Simulation summary

MeSH adsorbed on Si(100)-(2×1), with one Cl on each dimer atom, coverage 0.85 per nm², intact
functional: HSE06-D3//r2SCAN+rVV10
remark: not checked against measurements
electronic adsorption energy ΔE_ads, exothermic negative: -0.25 eV

H2 adsorbed on Si0.5Ge0.5(100)-(2×1), with one Cl on each dimer atom, coverage 0.82 per nm², intact
functional: HSE06-D3//r2SCAN+rVV10
remark: not checked against measurements; one random arrangement of the alloy
electronic adsorption energy ΔE_ads, exothermic negative: -0.06 eV

SiHI3 on Si-terminated hexagonal MoSi2(10-11)
functional: RPBE//rev-vdW-DF2
remark: the same calculation in rev-vdW-DF2 missed its lab check
adsorbate binding energy (negative = attractive): 0.32 eV
formation energy relative to HI(g), SiH4(g) and H2(g): -1.49 eV

Cu(111) with adsorbed CHF3 and no other surface species or termination layer, coverage 1.14 per nm², intact
functional: rev-vdW-DF2
remark: the same calculation in r2SCAN+rVV10 missed its lab check
electronic adsorption energy ΔE_ads, exothermic negative: -0.15 eV

α-cristobalite SiO2(101) (4.9 single silanols per nm²) with adsorbed InBr3, coverage 0.61 per nm², intact
functional: r2SCAN+rVV10
remark: this method missed its lab check; counts from the monomer, though the vapour can be largely dimers
electronic adsorption energy ΔE_ads, exothermic negative: -1.25 eV

HCl adsorbed on the Rh(111) surface
functional: rev-vdW-DF2
remark: this method missed its lab check
adsorbate binding energy (negative = attractive): -0.33 eV

AlH3(N(CH3)3) adsorbed on Al/Sc-terminated Al3Sc(111)
functional: optB88-vdW//rev-vdW-DF2
remark: the same calculation in rev-vdW-DF2 missed its lab check; some starts fell apart, so it may be short-lived
adsorbate binding energy (negative = attractive): -1.50 eV
formation energy ΔE_f with respect to solid aluminum and gaseous CH4, NH3 and H2: 0.89 eV

CH2CHCHO adsorbed on the Ru(0001) surface
functional: rev-vdW-DF2
remark: this method missed its lab check
adsorbate binding energy (negative = attractive): -2.44 eV
formation energy relative to CH4(g), H2O(g) and H2(g): 2.15 eV